First-principles data

DFT-HSE06 run on intermetallic Y2Pt4InGa (P-3m1, #164), (10-10) surface, film thickness 7.7 Å (remark: doubtful) finished: density of states within about 0.2 eV of the Fermi level = 0.372 states/eV per atom
N12 run on cobalt telluride Co5Te6, (10-11)-oriented film, thickness ≈ 11 Å, S substituted for the outermost Te finished: density of states within about 0.2 eV of the Fermi level = 0.858 states/eV per atom
TM run on magnesium silicide Mg3Si2, (100)-oriented film, with a thickness of about 8 Å finished: density of states within about 0.2 eV of the Fermi level = 0.276 states/eV per atom
WC+SOC run on intermetallic WCr3 (Fm-3m, #225), (110) surface, film thickness 10.3 Å finished: density of states within about 0.2 eV of the Fermi level = 0.933 states/eV per atom
DFT (LDA) run on intermetallic Pt7Pd2 (P-31m, #162), (0001) surface, film thickness 13.5 Å finished: density of states within about 0.2 eV of the Fermi level = 2.141 states/eV per atom
DFT-r2SCAN run on intermetallic Mg2Hf2Ti (I4/mmm, #139), (110) surface, film thickness 6.4 Å finished: density of states within about 0.2 eV of the Fermi level = 1.213 states/eV per atom
DFT-HSE06 run on intermetallic Hf2CoAu (P2_1/m, #11), (010) surface, film thickness 8.3 Å finished: density of states within about 0.2 eV of the Fermi level = 0.544 states/eV per atom
DFT-r2SCAN run on intermetallic Ru2Co3Al5 (P4/mmm, #123), (101) surface, film thickness 11.3 Å finished: density of states within about 0.2 eV of the Fermi level = 0.529 states/eV per atom
DFT-PBEsol run on MnAu2Zn, (110) film, about 9 Å thick, with Pd for the outermost Au finished: density of states within about 0.2 eV of the Fermi level = 0.507 states/eV per atom, spin polarisation near the Fermi level = -22.64 %, largest spin moment on one atom = 4.156 μB
DFT-HSE06 run on Cu3Al4 (R-3m), (11-20) surface, 5.6 Å film finished: density of states within about 0.2 eV of the Fermi level = 0.292 states/eV per atom
DFT-PBEsol run on tantalum tungsten titanium carbide Ta2WTiC4 (I-4m2, #119), (100) surface, film thickness 6.6 Å finished: density of states within about 0.2 eV of the Fermi level = 0.474 states/eV per atom
DFT-PBEsol run on intermetallic Mg2Sc3Cu (P4/mmm, #123) finished: density of states within about 0.2 eV of the Fermi level = 1.009 states/eV per atom
AM05 run on intermetallic Hf3Pd2In3 (P-62m, #189), (10-10) surface, film thickness 6.4 Å finished: density of states within about 0.2 eV of the Fermi level = 0.901 states/eV per atom
HISS run on intermetallic Ta5Ru3 (P4/mmm, #123), (110) surface, film thickness 6.7 Å finished: density of states within about 0.2 eV of the Fermi level = 0.543 states/eV per atom
DFT-PBEsol run on Ti3CrN4 (R-3m), (11-20) surface, 5.9 Å film (remark: doubtful) finished: density of states within about 0.2 eV of the Fermi level = 0.552 states/eV per atom, spin polarisation near the Fermi level = 7.35 %
DFT-r2SCAN run on SeSn2Te2 (R-3m, #166), 2D form, 2-layer stack (remark: doubtful: the k-mesh, or the interpolation on it, may be too coarse) finished: density of states within about 0.2 eV of the Fermi level = 0.426 states/eV per atom
DFT-HSE06 run on intermetallic BaCu2Al (Pmmn, #59), (010) surface, film thickness 3.5 Å (remark: doubtful) finished: density of states within about 0.2 eV of the Fermi level = 0.568 states/eV per atom
v2-sregTM run on intermetallic HfCu2 (I4/mmm, #139) finished: density of states within about 0.2 eV of the Fermi level = 0.485 states/eV per atom, mean Fermi velocity = 2.779 10⁵ m/s
DFT-PBEsol run on intermetallic TiNbRu2 (P4/mmm, #123), (110) surface, film thickness 4.3 Å (remark: doubtful) finished: density of states within about 0.2 eV of the Fermi level = 0.828 states/eV per atom
DFT-PBEsol run on yttrium iridium silicide YIrSi (Pnma, #62), (010) surface, film thickness 4.2 Å finished: density of states within about 0.2 eV of the Fermi level = 0.829 states/eV per atom
HISS run on CaLa2Pt2PdSn3 (Amm2), (010) surface, 13.1 Å film finished: density of states within about 0.2 eV of the Fermi level = 0.340 states/eV per atom
DFT-HSE06 run on ordered IrIn0.2Al0.8 (P4/mmm, #123), (101) surface, film thickness 8.8 Å finished: density of states within about 0.2 eV of the Fermi level = 0.291 states/eV per atom
r²SCAN+rVV10 run on HfTa2Mn3 (P4/mmm), (110) surface, 4.3 Å film finished: density of states within about 0.2 eV of the Fermi level = 0.847 states/eV per atom, spin polarisation near the Fermi level = -18.37 %, largest spin moment on one atom = 2.901 μB
DFT-PBEsol run on erbium copper silicide ErCu2Si2 (I4/mmm, #139), (100) surface, film thickness 3.9 Å finished: density of states within about 0.2 eV of the Fermi level = 1.833 states/eV per atom, spin polarisation near the Fermi level = -77.75 %, largest spin moment on one atom = 2.472 μB
DFT-r2SCAN run on intermetallic Pt6Ni2Al (C2/m, #12) finished: density of states within about 0.2 eV of the Fermi level = 0.649 states/eV per atom, spin polarisation near the Fermi level = -30.69 %, largest spin moment on one atom = 0.970 μB
DFT-PBEsol run on intermetallic CaPd2Sn (Pna2_1, #33), (100) surface, film thickness 11.2 Å finished: density of states within about 0.2 eV of the Fermi level = 0.571 states/eV per atom
rev-vdW-DF2 run on intermetallic Hf4MoPd (P4/mmm, #123), (110) surface, film thickness 9.4 Å finished: density of states within about 0.2 eV of the Fermi level = 1.161 states/eV per atom
HISS run on Co3Pt4Ni (I4/mmm), (100) surface, 7.5 Å film finished: density of states within about 0.2 eV of the Fermi level = 0.245 states/eV per atom, spin polarisation near the Fermi level = -34.74 %, largest spin moment on one atom = 2.727 μB
DFT-PBEsol run on intermetallic RuAl8 (I4/mmm, #139), (100) surface, film thickness 12.6 Å finished: density of states within about 0.2 eV of the Fermi level = 0.423 states/eV per atom
DFT-r2SCAN run on Ti5In2Sn (I4/mmm), (100) surface, 8.3 Å film finished: density of states within about 0.2 eV of the Fermi level = 1.103 states/eV per atom
r²SCAN+rVV10 run on RhNiP (P-62m), (10-10) surface, 10.2 Å film finished: density of states within about 0.2 eV of the Fermi level = 0.603 states/eV per atom
DFT-PBEsol run on Y6Zn5Al (Cmmm), (010) surface, 22.5 Å film finished: density of states within about 0.2 eV of the Fermi level = 0.917 states/eV per atom